Calculated properties

transition-state theory on optB88-vdW//r2SCAN+rVV10 run on amorphous HfO2 with 6.7 OH per nm², reaction [C5H7O2]* + Hf(MeCp)2Me2 → Me* + [C5H7O2]Hf(MeCp)2Me* (Hf(MeCp)2Me2 = dimethylbis(methylcyclopentadienyl)hafnium) at a full inhibitor layer of acetylacetone (enol) (bound by Hacac + OH* → C5H7O2* + H2O; 3.3 per nm²), 1.19 nm² cell, gas at 10 Pa (remark: not checked against measurements; from a constrained structure, not a true saddle; one patch of a glass that a learned potential made; with estimated vibrations) finished: activation energy for reaction out of the adsorbed state from the Arrhenius equation at 250 °C = 2.89 eV, lg(k/s⁻¹) for the reaction starting from the adsorbed state, 250 °C = -16.5, log10 γ (γ = reaction probability per collision) at 250 °C = -26.7
optB88-vdW//r2SCAN+rVV10 run on bare Mo(110), reaction Ta(NtBu)(NMe2)3 → C10H26N4Ta* + H* (by C-H scission; Ta(NtBu)(NMe2)3 = (tert-butylimido)tris(dimethylamido)tantalum) at a full inhibitor layer of (dimethylamino)trimethylsilane (bound by SiMe3(NMe2) → SiC5H14N* + ½ H2; 2.0 per nm²), 1.54 nm² cell (remark: not checked against measurements) finished: E_TS relative to the separated reactants = 0.58 eV, barrier height measured from the adsorbed state = 1.51 eV, E_TS(inhibited) − E_TS(uninhibited), each at its best site = 3.43 eV
transition-state theory on r2SCAN+rVV10 run on pristine Ru(0001), reaction Cu(dmap)2 → C10H23CuN2O2* + H* (by C-H scission; Cu(dmap)2 = bis(1-dimethylamino-2-propoxo)copper), 10 Pa gas pressure, 1.57 nm² cell (remark: this method missed its lab check on sticking probabilities; other bonds change too; the adsorbed molecule has a nearly broken bond) finished: activation energy for reaction out of the adsorbed state from the Arrhenius equation at 250 °C = 0.56 eV, log10 of the attempt frequency for reaction from the adsorbed state in s⁻¹ at 250 °C = 12.5, lg(k/s⁻¹) for the reaction starting from the adsorbed state, 250 °C = 7.1
transition-state theory on rev-vdW-DF2//r2SCAN+rVV10 run on pristine W(110), reaction [C4H9S]* + Hf(MeCp)2Me2 → Me* + [C4H9S]Hf(MeCp)2Me (Hf(MeCp)2Me2 = dimethylbis(methylcyclopentadienyl)hafnium) at a full inhibitor layer of butanethiol (bound by BuSH → C4H9S* + ½ H2; 6.1 per nm²), less one molecule per cell,, 10 Pa gas pressure, 1.48 nm² cell (remark: not checked against measurements; from a constrained structure, not a true saddle; the final products' energy is unknown; the reference layer relaxed to a lower form; with estimated vibrations) finished: log10 of the net rate per site in s⁻¹ at 150 °C, ignoring competing reactions = -64.3, log10 of the net rate per site in s⁻¹ at 250 °C, ignoring competing reactions = -52.6, log10 of the net rate per site in s⁻¹ at 350 °C, ignoring competing reactions = -44.7
transition-state theory on rev-vdW-DF2//r2SCAN+rVV10 run on wurtzite-type CoO(0001) surface with a bridging OH coverage of 5.7 nm⁻² (model of the native oxide of Co), reaction Mo(C6H6)2 → Mo(C6H6)* + C6H6, 10 Pa gas pressure, 1.40 nm² cell (remark: this method missed its lab check on sticking probabilities; a lower path may exist; a structure isn't fully relaxed; this method nearly closes the oxide's gap) finished: log10 γ (γ = reaction probability per collision) at 250 °C = -6.3
HSE06-D3(BJ)//r2SCAN+rVV10 run on NH2/NH-terminated amorphous Si3N4 (4.3 NH2/nm², 4.3 NH/nm²), reaction C11H19O2* + H2O → Hthd + OH* at a full inhibitor layer of 2,2,6,6-tetramethyl-3,5-heptanedione (enol) (bound by Hthd + NH2* → C11H19O2* + NH3; 1.7 per nm²), 1.16 nm² supercell (remark: r2SCAN+rVV10 missed its lab check on layers' densities and losses; crowded by its periodic images; its edge-sharing tetrahedra may be unusually reactive; one patch of a glass that a learned potential made; the slab has a lower form) finished: barrier height measured from the adsorbed state = 0.93 eV
transition-state theory on optB88-vdW//r2SCAN+rVV10 run on bare NiSi(010) surface, indexed in Pnma with b as the shortest axis, reaction Hf(NMe2)4 → C8H23HfN4* + H* (by C-H scission; Hf(NMe2)4 = tetrakis(dimethylamido)hafnium) at a full inhibitor layer of butanethiol (bound by BuSH → C4H9S* + H*; 4.4 per nm²), 10 Pa gas pressure, 1.13 nm² cell (remark: not checked against measurements; a product has no bond to the surface, and might desorb; assumes that the H is carried off; crowded by its periodic images; the slab has a lower form; with estimated vibrations) finished: log10 of the net rate per site in s⁻¹ at 150 °C, ignoring competing reactions = -27.4, log10 of the net rate per site in s⁻¹ at 250 °C, ignoring competing reactions = -23.8, log10 of the net rate per site in s⁻¹ at 350 °C, ignoring competing reactions = -21.2
ωB97M-V//r2SCAN+rVV10 run on amorphous TiO2 with 4.1 OH nm⁻² after the reaction O-H* + MoOCl4 → O-MoOCl3* + HCl, H2 adsorbed, 1.46 nm² supercell (remark: not checked against measurements; one patch of a glass that a learned potential made) finished: ΔE_ads for the molecularly adsorbed state (negative = stable) = -0.08 eV
transition-state theory on r2SCAN+rVV10 run on native-oxide model for ruthenium consisting of a disordered RuO2 layer on Ru(0001) with 3.8 OH per square nanometre, reaction O-H* + HfCp2Cl2 → O-Hf(C5H5)2Cl* + HCl (HfCp2Cl2 = dichlorobis(cyclopentadienyl)hafnium), 10 Pa gas pressure, 1.57 nm² cell (remark: this method missed its lab check on sticking probabilities; a lower path may exist; one patch of a glass that a learned potential made) finished: base-10 logarithm of the reverse rate coefficient in s⁻¹ at 250 °C = 10.0, log10 γ (γ = reaction probability per collision) at 250 °C = 0.0
rev-vdW-DF2//r2SCAN+rVV10 run on clean TiN (100) facet, reaction Ru(EtCp)(NC4H4) → C11H12NRu* + H* (by C-H scission, on the surface's metal atoms; Ru(EtCp)(NC4H4) = (ethylcyclopentadienyl)(pyrrolyl)ruthenium) at a full inhibitor layer of acetic acid (bound by AcOH → C2H3O2* + ½ H2; 5.6 per nm²), 1.78 nm² supercell (remark: not checked against measurements; from a constrained structure, not a true saddle; its electronic state is in doubt) finished: E_TS relative to the separated reactants = 4.13 eV, barrier height measured from the adsorbed state = 4.59 eV, E_TS(inhibited) − E_TS(uninhibited), each at its best site = 4.41 eV
r2SCAN+rVV10 run on pristine Cu(111), H2O adsorbed on a full inhibitor layer of 1,2,4-triazole (bound by triazole → C2H2N3* + ½ H2; 5.4 per nm²), 1.48 nm² supercell (remark: includes a rearrangement of the surface) finished: shortest distance from the molecule's O to the surface's Cu = 2.07 Å, shortest distance from the molecule's H to the surface's N = 1.86 Å, Bader charge of the adsorbate = 0.03 e
RPBE//r2SCAN+rVV10 run on bare C54-phase TiSi2(001), reaction Mo(PhEt)2 → C16H19Mo* + H* (by C-H scission; Mo(PhEt)2 = bis(ethylbenzene)molybdenum), 1.57 nm² supercell (remark: r2SCAN+rVV10 missed its lab check on barriers; a higher saddle may lie on the way; crowded by its periodic images; the adsorbed molecule has a nearly broken bond; the slab has a lower form) finished: barrier height measured from the adsorbed state = -0.40 eV
transition-state theory on rev-vdW-DF2//r2SCAN+rVV10 run on a-SiO2 with a surface OH coverage of 4.1 per nm², reaction O-H* + Y(MeCp)3 → O-Y(MeCp)2* + MeCpH (Y(MeCp)3 = tris(methylcyclopentadienyl)yttrium) at a full inhibitor layer of (dimethylamino)trimethylsilane (bound by SiMe3(NMe2) + H* → SiC3H9* + C2H7N; 2.8 per nm²), 10 Pa gas pressure, 1.45 nm² cell (remark: not checked against measurements; a spectator ligand has slipped on or left its metal; one patch of a glass that a learned potential made; the slab has a lower form; with estimated vibrations) finished: activation energy for reaction out of the adsorbed state from the Arrhenius equation at 250 °C = 3.25 eV, lg(k/s⁻¹) for the reaction starting from the adsorbed state, 250 °C = -19.7, log10 γ (γ = reaction probability per collision) at 250 °C = -32.4
optB88-vdW//r2SCAN+rVV10 run on amorphous Al2O3 with 7.2 OH per nm², reaction Ru(dmpd)2 → Ru(dmpd)* + dmpd* (Ru(dmpd)2 = bis(2,4-dimethylpentadienyl)ruthenium), 2.22 nm² cell (remark: r2SCAN+rVV10 missed its lab check on barriers; a higher saddle may lie on the way; an approximate top, which may be no true saddle; one patch of a glass that a learned potential made; other bonds change too; the slab has a lower form) finished: barrier height measured from the adsorbed state = 2.91 eV, E_TS relative to the separated reactants = 1.59 eV
transition-state theory on r2SCAN+rVV10 run on Cu2O(100) with 5.6×10¹⁴ cm⁻² bridging OH (copper native oxide model), reaction [C2H5O]* + HfCl4 → Cl* + [C2H5O]HfCl3 at a full inhibitor layer of ethanol (bound by EtOH + OH* → C2H5O* + H2O; 5.6 per nm²), less one molecule per cell,, 10 Pa gas pressure, 1.43 nm² cell (remark: not checked against measurements; from a constrained structure, not a true saddle; in the adsorbed product the ligand only bridges to the surface; other bonds change too; the top may be a constrained point on the way into the layer; with estimated vibrations) finished: log10 of the net rate per site in s⁻¹ at 150 °C, ignoring competing reactions = -0.3, log10 of the net rate per site in s⁻¹ at 250 °C, ignoring competing reactions = -0.3, log10 of the net rate per site in s⁻¹ at 350 °C, ignoring competing reactions = -0.3
transition-state theory on optB88-vdW//r2SCAN+rVV10 run on 4H-SiC(0001), with one OH on each top Si atom, bis(cyclopentadienyl)ruthenium adsorbed, 0.98 nm² cell, gas at 10 Pa (remark: not checked against measurements; on the hexagonally stacked one of this polytype's two terraces) finished: log10 of the equilibrium site occupancy (fraction of sites) by the intact molecule at 250 °C, neglecting reactions = -6.9
rev-vdW-DF2//r2SCAN+rVV10 run on bare NiAl(110), reaction Ru(EtCp)2 → C14H17Ru* + H* (by C-H scission; Ru(EtCp)2 = bis(ethylcyclopentadienyl)ruthenium) at a full inhibitor layer of butanethiol (bound by BuSH → C4H9S* + ½ H2; 6.5 per nm²), 0.92 nm² cell (remark: not checked against measurements; a surface atom is drawn up, over an unknown barrier; an inhibitor lifts off the surface, over an unknown barrier; from a constrained structure, not a true saddle; includes a rearrangement of the surface; its electronic state is in doubt) finished: E_TS relative to the separated reactants = 2.73 eV, E_TS(inhibited) − E_TS(uninhibited), each at its best site = 2.71 eV
transition-state theory on rev-vdW-DF2//r2SCAN+rVV10 run on model native oxide of W: a-WO3, 4.1 OH nm⁻², tricarbonyl(1,3-cyclohexadiene)ruthenium adsorbed, 10 Pa gas pressure, 1.46 nm² cell (remark: not checked against measurements; one patch of a glass that a learned potential made) finished: log10 of the equilibrium site occupancy (fraction of sites) by the intact molecule at 250 °C, neglecting reactions = -8.7
optB88-vdW//r2SCAN+rVV10 run on hydroxylated wz-ZnO(0001) slab with a bridging OH surface density of 5.6 nm⁻², MoCl5 adsorbed on a full inhibitor layer of aniline (bound by aniline + OH* → C6H6N* + H2O; 4.9 per nm²), 1.44 nm² supercell (remark: not checked against measurements; the adsorbed precursor is ionized, so this holds only at about one per cell; the polar slab has an unscreened field) finished: ΔE_ads for the molecularly adsorbed state (negative = stable) = -1.03 eV